Calculated properties

Calculations on the band of the Si-N stretch of NH2 bonded to Si (3 modes per cell) at the reacting site before the step N-H* + Mo(NtBu)2(NMe2)2 → N-Mo(NtBu)2(NMe2)* + HNMe2 on β-Si3N4(0001) covered with NH2 (6.0 nm⁻²) and NH (6.0 nm⁻²) (1.5 nm² surface cell) with DFT-PBEsol (remark: not checked against measurements; rough, from few k-points) yield a sum of the two in-plane components of the infrared intensity per cell of 320 km/mol. Calculations on a silicon monovacancy near the interface of Si4O5N2 with the (001) face of silicon (Δz = 3.4 Å into Si from interface 1, site with coordination 4 (all Si)) with TASK (remark: one site in one model; one charge is only metastable; the defect moves or rebonds away from this site; a nearby site is lower; a lower state of another sort isn't counted; not converged with the cell's size; the same calculation in HSE06 missed its lab check) yield a thermodynamic transition level ε(-2/-3) relative to the Si valence band maximum of 1.29 eV. Calculations on TiAl (P4/mmm) (L1_0, shear on (001) along [100] with the remaining stress components relaxed to zero) with DFT (r2SCAN) (remark: run without spin, though a magnetic state lies lower at the highest stress; past the first instability in r2SCAN) yield a true shear stress at a shear strain of 21% of 18.0 GPa, a true shear stress at a shear strain of 22% of 18.0 GPa, a true shear stress at a shear strain of 22.8% of 17.9 GPa and a true shear stress at a shear strain of 23.6% of 17.6 GPa. Calculations on an O atom (bonded to 2 Ga and 1 Zn; 3.86 Å from the defect) at interstitial H (charge -1; as a hydroxyl; nearest metals Ga at 2.3 Å, Zn at 2.4 Å, Ga at 2.5 Å, Ga at 2.5 Å and Zn at 2.7 Å) in amorphous Ga-Zn oxide (Ga:Zn = 2:1) with HSE06 on r2SCAN geometries (remark: such values missed their lab check; a learned potential made the glass; metals trap two of the electrons; includes a lasting rearrangement of the glass) yield a ¹⁷O quadrupole coupling C_Q (eQV_zz/h) of 5.60 MHz.